Calculated properties

r2SCAN gives tetragonal Na2LiAlI4 (space group I4/mmm) a lowest optical phonon frequency at Γ (imaginary shown as negative) of -76.53 cm^-1.
rev-vdW-DF2 gives tetragonal Ir3Zn (space group P4/mmm) a lowest optical phonon frequency at Γ (imaginary shown as negative) of 100.4 cm^-1.
r2SCAN gives Cd4MgS4Se (space group R3m) a lowest optical phonon frequency at Γ (imaginary shown as negative) of 28.08 cm^-1, an average ε_∞ of 5.291 and a long-wavelength index of refraction (isotropic average) of 2.300.
r2SCAN predicts that monoclinic In2AlPSb2 (space group Cm) (at 4 GPa) has a lowest optical phonon frequency at Γ (imaginary shown as negative) of 45.65 cm^-1.
N12 gives In4As3Sb (space group R3m) a lowest optical phonon frequency at Γ (imaginary shown as negative) of 32.01 cm^-1.
r2SCAN predicts that Hf4PdAl (space group I422) has a lowest optical phonon frequency at Γ (imaginary shown as negative) of 65.23 cm^-1.
GFN1-xTB (tight binding) gives Ge5Si2C (space group Cmm2) a lowest optical phonon frequency at Γ (imaginary shown as negative) of 54.67 cm^-1.
MACE-MPA-0 (machine-learned potential) predicts that trigonal Cd2Mg2SSe3 (space group P3m1) has a lowest optical phonon frequency at Γ (imaginary shown as negative) of 31.16 cm^-1.
LDA gives tetragonal Cd5S3Te2 (space group I-4m2) a lowest optical phonon frequency at Γ (imaginary shown as negative) of 24.50 cm^-1.
r2SCAN predicts that cubic ZrCr2Mn (space group F-43m) (on the lattice of TiCr2Mn) (remark: doubtful) has a lowest optical phonon frequency at Γ (imaginary shown as negative) of 297.7 cm^-1.
SevenNet-l3i5 (machine-learned potential) predicts that rhombohedral V2NbMoC3 (space group R3m) has a lowest optical phonon frequency at Γ (imaginary shown as negative) of 89.94 cm^-1.
LDA gives tetragonal K2Li2SeTe (space group P4mm) a lowest optical phonon frequency at Γ (imaginary shown as negative) of 81.57 cm^-1, an average ε_∞ of 4.465, a long-wavelength index of refraction (isotropic average) of 2.113 and a linear birefringence (e-ray index minus o-ray index) of -0.064.